First-principles data

HSE06 ΔSCF on r2SCAN geometries predicts that a Ga atom (neighbours O at 1.80, 1.83 and 1.86 Å; H at 1.70 Å; nearest metal Ga at 3.18 Å; 1.7 Å from the defect) at an O vacancy holding two H (charge +2; as one H on metal and a hydroxyl; the missing O was bonded to 1 In and 2 Ga; nearest metals Ga at 1.8 Å, Ga at 1.9 Å, In at 2.4 Å, Ga at 3.4 Å and In at 3.8 Å) in amorphous InGaO_x (In/Ga = 1/1) (remark: not checked against measurements; a learned potential made the glass; without the cell's charged background, about 0.2 eV higher per unit of positive charge) has a core-level Ga 2p binding-energy shift (relative to its element's mean in the defect-free film) of 0.84 eV.

LAK ΔSCF on r2SCAN geometries gives a Ga atom (with a share of the trapped electrons; neighbours O at 1.90, 1.92 and 1.95 Å; nearest metal Ga at 2.40 Å; 1.79 Å from the defect) at an O vacancy holding one H (charge -1; as H on metal; the missing O was bonded to 3 Ga; nearest metals Ga at 1.6 Å, Ga at 1.8 Å, Ga at 2.1 Å, Ga at 3.4 Å and Ga at 3.6 Å) in amorphous indium gallium zinc oxide with an atomic ratio of In:Ga:Zn = 1:3:2 (remark: not checked against measurements; a learned potential made the glass; metals trap two of the electrons, and in HSE06 such forms are almost never as stable as charge +1; without the cell's charged background, about 0.2 eV higher per unit of positive charge) a core-level Ga 2p binding-energy shift (relative to its element's mean in the defect-free film) of -0.60 eV.

r2SCAN ΔSCF gives a Ga atom (with a share of the trapped electrons; neighbours O at 1.83, 1.89 and 1.97 Å; nearest metal Ga at 2.45 Å; 1.73 Å from the defect) at an O vacancy (charge 0; the missing O was bonded to 3 Ga; nearest metals Ga at 1.3 Å, Ga at 1.7 Å, Ga at 3.0 Å, Ga at 3.2 Å and Ga at 3.3 Å) in a-Ga$_2$O$_3$ (remark: not checked against measurements; a learned potential made the glass; includes a lasting rearrangement of the glass) a core-level Ga 2p binding-energy shift (relative to its element's mean in the defect-free film) of -0.25 eV.

PBEsol ΔSCF on HSE06 geometries predicts that a Ga atom (bonded to 6 O at 1.83 to 2.13 Å; 0.7 Å into the β-Ga2O3 from the interface) in a stack of a-SiO$_2$/β-Ga$_2$O$_3$(010) (remark: atoms' shifts narrowly missed their lab check; one small model of the interface) has a core-level Ga 2p binding-energy shift (relative to the mean line inside the β-Ga2O3) of -0.60 eV, an initial-state part of the Ga 2p shift (relative to the mean line inside the β-Ga2O3) of -0.94 eV and a final-state (screening) part of the Ga 2p shift (relative to the mean line inside the β-Ga2O3) of 0.34 eV.

HSE06 ΔSCF on r2SCAN geometries gives N on P's site in zinc-blende GaP [F-43m] (charge 0, atom: Ga with 1 N at 2.05 Å and 3 P at 2.40 Å, 2.1 Å from the defect) (remark: such values missed their lab check, which had only other elements) a core-level Ga 2p binding-energy shift (relative to the perfect crystal) of 0.27 eV.

PBEsol ΔSCF on HSE06 geometries predicts that a Ga atom (bonded to 4 O at 1.77 to 1.93 Å; 5.9 Å from the defect's centre; 2.2 Å into the amorphous InGaZnO4 from the interface) at C on O's site with added H (charge +3; 0.3 Å into the amorphous InGaZnO4 from the interface) in a stack of bilayer of a-Al$_2$O$_3$ on top of a-InGaZnO$_4$ (remark: atoms' shifts narrowly missed their lab check; one small model of the interface; includes a wider rearrangement of the stack; atoms move off their sites; a lower structure may be missing) has a core-level Ga 2p binding-energy shift (relative to the mean line inside the amorphous InGaZnO4 without the defect) of 0.06 eV, an initial-state part of the Ga 2p shift (relative to the mean line inside the amorphous InGaZnO4 without the defect) of 0.17 eV and a final-state (screening) part of the Ga 2p shift (relative to the mean line inside the amorphous InGaZnO4 without the defect) of -0.11 eV.

LAK ΔSCF on r2SCAN geometries predicts that a Ga atom (neighbours O at 1.81, 1.83 and 1.88 Å; H at 1.65 Å; nearest metal Ga at 3.11 Å; 1.65 Å from the defect) at an O vacancy holding one H (charge +1; as H on metal; the missing O was bonded to 3 In and 1 Ga; nearest metals Ga at 1.9 Å, In at 2.2 Å, In at 2.4 Å, In at 2.6 Å and Zn at 3.3 Å) in reduced-density amorphous InGaZnO$_4$ (ρ = 5.53 g cm⁻³) (remark: not checked against measurements; a learned potential made the glass; includes a lasting rearrangement of the glass; without the cell's charged background, about 0.2 eV higher per unit of positive charge) has a core-level Ga 2p binding-energy shift (relative to its element's mean in the defect-free film) of -0.09 eV.

r2SCAN ΔSCF predicts that a Ga atom (with a share of the trapped electrons; neighbours O at 1.89, 1.90 and 1.96 Å; nearest metal In at 2.87 Å; 1.43 Å from the defect) at an O vacancy (charge 0; the missing O was bonded to 1 In, 1 Ga and 1 Zn; nearest metals Ga at 1.4 Å, In at 1.8 Å, Zn at 2.0 Å, In at 3.6 Å and In at 3.8 Å) in amorphous In-Ga-Zn oxide (In:Ga:Zn = 2:1:1) (remark: not checked against measurements; a learned potential made the glass) has a core-level Ga 2p binding-energy shift (relative to its element's mean in the defect-free film) of -0.53 eV.

r2SCAN ΔSCF on HSE06 geometries predicts that a Ga atom (bonded to 4 N at 1.92 to 1.97 Å; 0.8 Å into the GaN from the interface at the Ga face (0001) of GaN) in a stack of Si3N4 on the polar faces of GaN (remark: atoms' shifts narrowly missed their lab check; one small model of the interface) has a core-level Ga 2p binding-energy shift (relative to the mean line inside the GaN) of 0.14 eV.

PBEsol ΔSCF on r2SCAN geometries gives interstitial F next to interstitial F in wurtzite GaN [P63mc] (charge -2, atom: Ga with 2 F at 1.91 Å and 3 N at 1.96 to 1.97 Å, 1.9 Å from the defect) (remark: such values missed their lab check, which had only other elements) a core-level Ga 2p binding-energy shift (relative to the perfect crystal) of -0.51 eV.

HSE06 ΔSCF on r2SCAN geometries gives a Ga atom (neighbours O at 1.82, 1.85 and 1.89 Å; H at 1.56 Å; nearest metal Ga at 2.97 Å; 1.56 Å from the defect) at interstitial H (charge -1; as H on metal; nearest metals Ga at 1.6 Å, Zn at 2.1 Å, Ga at 2.6 Å, Zn at 2.7 Å and Ga at 3.1 Å) in amorphous indium gallium zinc oxide with an atomic ratio of In:Ga:Zn = 1:1:2 (remark: not checked against measurements; a learned potential made the glass; usually not the lowest form at this charge; without the cell's charged background, about 0.2 eV higher per unit of positive charge) a core-level Ga 2p binding-energy shift (relative to its element's mean in the defect-free film) of -0.24 eV.

HSE06 ΔSCF on r2SCAN geometries gives a Ga atom (neighbours O at 1.87, 1.88, 1.91 and 2.08 Å; H at 1.77 Å; nearest metal In at 3.11 Å; 1.77 Å from the defect) at interstitial H (charge -1; as H on metal; nearest metals Ga at 1.8 Å, In at 1.8 Å, Zn at 2.9 Å, In at 3.0 Å and In at 3.3 Å) in amorphous In-Ga-Zn oxide (In:Ga:Zn = 3:1:2) (remark: not checked against measurements; a learned potential made the glass; usually not the lowest form at this charge; without the cell's charged background, about 0.2 eV higher per unit of positive charge) a core-level Ga 2p binding-energy shift (relative to its element's mean in the defect-free film) of 0.21 eV.

r2SCAN ΔSCF on HSE06 geometries gives a Ga atom (bonded to 4 N at 1.90 to 1.93 Å; 1.9 Å from the defect's centre; 1.5 Å into the GaN from the interface at the N face (000-1) of GaN) at an N dangling bond (backed by three Ga) (charge 0; spin moment 1 μB; 1.0 Å into the GaN from the interface at the N face (000-1) of GaN) in a stack of SiO$_2$/GaN system (polar GaN orientations) (remark: atoms' shifts narrowly missed their lab check; one small model of the interface; the mean of any spin-split line) a core-level Ga 2p binding-energy shift (relative to the mean line inside the GaN without the defect) of -0.10 eV.

PBEsol ΔSCF on r2SCAN geometries gives a substitutional Sn impurity at the Zn site neighboring a substitutional Ga impurity at the Zn site (Sn$_{\mathrm{Zn}}$–Ga$_{\mathrm{Zn}}$) in wurtzite ZnO [P6$_3$mc, No. 186] (charge +1, atom: Ga with 4 O at 1.84 to 1.87 Å, part of the defect) (remark: such values missed their lab check, which had only other elements) a core-level Ga 2p binding-energy shift (relative to Ga on Zn's site at charge +1) of -0.10 eV.

HSE06 ΔSCF on r2SCAN geometries predicts that a Ga atom (neighbours O at 1.82, 1.83 and 1.85 Å; H at 1.68 Å; nearest metal Zn at 2.91 Å; 1.68 Å from the defect) at an O vacancy holding one H (charge +1; as H on metal; the missing O was bonded to 1 Ga and 2 Zn; nearest metals Ga at 1.7 Å, Zn at 1.9 Å, Zn at 2.9 Å, Ga at 3.4 Å and Zn at 3.4 Å) in amorphous indium gallium zinc oxide with an atomic ratio of In:Ga:Zn = 1:1:4 (remark: not checked against measurements; a learned potential made the glass; without the cell's charged background, about 0.2 eV higher per unit of positive charge) has a core-level Ga 2p binding-energy shift (relative to its element's mean in the defect-free film) of 0.65 eV.

LAK ΔSCF on r2SCAN geometries gives a Ga atom (with a share of the trapped electrons; neighbours O at 1.92, 1.92 and 1.93 Å; H at 2.15 Å; nearest metal Ga at 2.44 Å; 1.54 Å from the defect) at an O vacancy holding one H (charge -1; as H on metal; the missing O was bonded to 3 Ga; nearest metals Ga at 1.5 Å, Ga at 1.7 Å, Ga at 1.9 Å, Ga at 3.3 Å and Ga at 3.5 Å) in amorphous Ga-Zn oxide (Ga:Zn = 5:1) (remark: not checked against measurements; a learned potential made the glass; metals trap two of the electrons, and in HSE06 such forms are almost never as stable as charge +1; without the cell's charged background, about 0.2 eV higher per unit of positive charge) a core-level Ga 2p binding-energy shift (relative to its element's mean in the defect-free film) of -0.48 eV.